Computed values

We ran ωB97M-V//ωB97X-D3(BJ) on the gas-phase dissociation AlCl3(NHMe2) → AlCl2(NHMe2) + Cl (remark: not checked against measurements) and found that its bond dissociation energy at 0 K is 5.51 eV.

We ran r2SCAN meta-GGA on InCu$_2$Lu$_2$ (No. 127) (r2SCAN lattice parameters and atomic positions) and found that its ballistic conductance per area (across the (001) plane) is 0.742 ×10¹⁵ S/m², its ballistic conductance per area (across the (100) plane) is 0.461 ×10¹⁵ S/m², its ballistic conductance per area (across the (110) plane) is 0.441 ×10¹⁵ S/m², its ballistic conductance per area (across the (101) plane) is 0.744 ×10¹⁵ S/m² and its ballistic conductance per area (across the (111) plane) is 0.726 ×10¹⁵ S/m².

When cleavage on the (10-10) plane of Co (No. 194) (split where the atomic layer spacing is 1.42 Å) is calculated with DFT (PBEsol) (remark: not checked against measurements), the relaxed work of separation (both faces together, in the 1×1 cell) is 5.41 J/m², the rigid work of separation (both faces together, unrelaxed) is 5.48 J/m², the peak traction (in rigid separation) is 37.5 GPa, the opening at the peak traction is 0.52 Å and the rigid work of separation per broken bond is 0.56 eV.

When regular O site near the interface between amorphous InGaZnO$_4$ and amorphous HfO$_2$ on top of it (4.1 Å into the amorphous InGaZnO4 from interface 2, total charge +1, reaction: O-H → H on another O, sought towards the channel's middle) is calculated with r2SCAN + transition-state theory with a kT/h prefactor (remark: one path at one site in one model; not checked against measurements), the log10 of the zero-point-corrected forward rate per second (at 125 °C) is 4.6 and the log10 of the zero-point-corrected forward rate per second (at 400 °C) is 8.2.